Simulation summary

r²SCAN ΔSCF predicts that an O atom (neighbours Zn at 1.93 Å (which has 4 O), Ga at 1.96 Å (4 O), Zn at 2.01 Å (5 O), In at 2.21 Å (6 O); 2.51 Å from the defect) at interstitial H (charge -1; as H on metal; nearest metals Ga at 1.7 Å, Zn at 1.7 Å, Zn at 2.8 Å, Ga at 3.1 Å and Zn at 3.2 Å) in amorphous InGaZnO4 (remark: not checked against measurements; a learned potential made the glass; usually not the lowest form at this charge; without the cell's charged background, about 0.2 eV higher per unit of positive charge) has an EB(O 1s) − ⟨EB(O 1s, defect-free film)⟩ of -0.52 eV.